Computed values

Calculations on Al3PAsSb [C2221] with DFT (PBEsol) yield a v_L (polycrystal) of 5.760 km s⁻¹, a transverse acoustic velocity v_T in polycrystalline form of 3.219 km s⁻¹ and a Debye temperature derived from elastic moduli of 370.3 K.
With DFT (PBEsol), we obtain for GaBN2 [Cm] a v_L (polycrystal) of 9.414 km s⁻¹, a transverse acoustic velocity v_T in polycrystalline form of 5.511 km s⁻¹ and a Debye temperature derived from elastic moduli of 894.0 K.
Calculations on TiMnCoGe [F-43m] with DFT (PBEsol) yield a v_L (polycrystal) of 6.842 km s⁻¹, a transverse acoustic velocity v_T in polycrystalline form of 3.833 km s⁻¹ and a Debye temperature derived from elastic moduli of 557.4 K.
With PET-OMat-S (machine-learned potential), we obtain for HfZrMn4 [F-43m] a v_L (polycrystal) of 4.412 km s⁻¹, a transverse acoustic velocity v_T in polycrystalline form of 1.842 km s⁻¹ and a Debye temperature derived from elastic moduli of 255.8 K.
Calculations on ordered In0.5Ga0.25Al0.25Sb0.5As0.25P0.25 [Cm] with SevenNet-l3i5 (machine-learned potential) yield a v_L (polycrystal) of 4.016 km s⁻¹, a transverse acoustic velocity v_T in polycrystalline form of 2.150 km s⁻¹ and a Debye temperature derived from elastic moduli of 232.8 K.
With DFT (PBEsol), we obtain for Sr3Hf2TiPt6 [Cmmm] a v_L (polycrystal) of 3.546 km s⁻¹, a transverse acoustic velocity v_T in polycrystalline form of 1.783 km s⁻¹ and a Debye temperature derived from elastic moduli of 217.9 K.
With DFT (PBEsol), we obtain for KRbPdH2 [Cmcm] a v_L (polycrystal) of 2.877 km s⁻¹, a transverse acoustic velocity v_T in polycrystalline form of 1.602 km s⁻¹ and a Debye temperature derived from elastic moduli of 191.0 K.
With DFT (PBEsol), we obtain for SrCaSn4Se6 [C2/m] a v_L (polycrystal) of 3.995 km s⁻¹, a transverse acoustic velocity v_T in polycrystalline form of 2.220 km s⁻¹ and a Debye temperature derived from elastic moduli of 245.3 K.
Calculations on LaZnSi [Imma] with DFT (PBEsol) yield a v_L (polycrystal) of 4.978 km s⁻¹, a transverse acoustic velocity v_T in polycrystalline form of 2.881 km s⁻¹ and a Debye temperature derived from elastic moduli of 341.8 K.
With DFT (PBEsol), we obtain for Sn3PbCl8 [Cm] a v_L (polycrystal) of 2.674 km s⁻¹, a transverse acoustic velocity v_T in polycrystalline form of 1.393 km s⁻¹ and a Debye temperature derived from elastic moduli of 152.4 K.
With MACE-MPA-0 (machine-learned potential), we obtain for Ni3PdGa8 [Pm-3m] a v_L (polycrystal) of 4.185 km s⁻¹, a transverse acoustic velocity v_T in polycrystalline form of 1.933 km s⁻¹ and a Debye temperature derived from elastic moduli of 256.6 K.
With DFT (PBEsol), we obtain for La2ZnHg5Si2 [Amm2] a v_L (polycrystal) of 3.475 km s⁻¹, a transverse acoustic velocity v_T in polycrystalline form of 1.854 km s⁻¹ and a Debye temperature derived from elastic moduli of 220.2 K.
With HISS, we obtain for Ga3B2P5 [Imm2] a v_L (polycrystal) of 7.768 km s⁻¹, a transverse acoustic velocity v_T in polycrystalline form of 4.766 km s⁻¹ and a Debye temperature derived from elastic moduli of 618.7 K.
Calculations on LaYInCd [F-43m] with MACE-MPA-0 (machine-learned potential) yield a v_L (polycrystal) of 3.478 km s⁻¹, a transverse acoustic velocity v_T in polycrystalline form of 1.809 km s⁻¹ and a Debye temperature derived from elastic moduli of 196.9 K.
Calculations on Cu9SnRh2 [Immm] with DFT (PBEsol) yield a v_L (polycrystal) of 4.900 km s⁻¹, a transverse acoustic velocity v_T in polycrystalline form of 2.261 km s⁻¹ and a Debye temperature derived from elastic moduli of 326.4 K.
Calculations on full-Heusler MnRh2Sb [Fm-3m] with hybrid DFT (HSE06) (remark: doubtful: the cell is unstable against strain in DFT) yield a v_L (polycrystal) of 5.299 km s⁻¹, a transverse acoustic velocity v_T in polycrystalline form of 2.843 km s⁻¹ and a Debye temperature derived from elastic moduli of 378.7 K.
Calculations on NaSr2AcTeSe3 [Pm] with DFT (PBEsol) yield a v_L (polycrystal) of 3.715 km s⁻¹, a transverse acoustic velocity v_T in polycrystalline form of 2.127 km s⁻¹ and a Debye temperature derived from elastic moduli of 223.9 K.
Calculations on Pt7Ag [Fm-3m] with GFN1-xTB (tight binding) yield a v_L (polycrystal) of 3.259 km s⁻¹, a transverse acoustic velocity v_T in polycrystalline form of 0.376 km s⁻¹ and a Debye temperature derived from elastic moduli of 49.56 K.
Calculations on Li2Ca2Br5Cl [P1] with DFT (PBEsol) yield a v_L (polycrystal) of 3.414 km s⁻¹, a transverse acoustic velocity v_T in polycrystalline form of 1.800 km s⁻¹ and a Debye temperature derived from elastic moduli of 201.6 K.
With DFT (PBEsol), we obtain for Mo2IrRu5Al4 [I4/mmm] a v_L (polycrystal) of 6.452 km s⁻¹, a transverse acoustic velocity v_T in polycrystalline form of 3.553 km s⁻¹ and a Debye temperature derived from elastic moduli of 493.9 K.
With EAM (force field), we obtain for TaAlPt4 [F-43m] a v_L (polycrystal) of 3.760 km s⁻¹, a transverse acoustic velocity v_T in polycrystalline form of 1.552 km s⁻¹ and a Debye temperature derived from elastic moduli of 204.9 K.
With DFT (PBEsol), we obtain for V3Re2WP6 [P-31m] a v_L (polycrystal) of 6.791 km s⁻¹, a transverse acoustic velocity v_T in polycrystalline form of 4.020 km s⁻¹ and a Debye temperature derived from elastic moduli of 559.1 K.
With PET-MAD-S 1.6 (machine-learned potential), we obtain for Nb6PtAl [Pm-3] a v_L (polycrystal) of 4.767 km s⁻¹, a transverse acoustic velocity v_T in polycrystalline form of 2.280 km s⁻¹ and a Debye temperature derived from elastic moduli of 294.2 K.
With DFT (PBEsol), we obtain for HfWSi [Fmmm] a v_L (polycrystal) of 5.192 km s⁻¹, a transverse acoustic velocity v_T in polycrystalline form of 2.946 km s⁻¹ and a Debye temperature derived from elastic moduli of 388.4 K.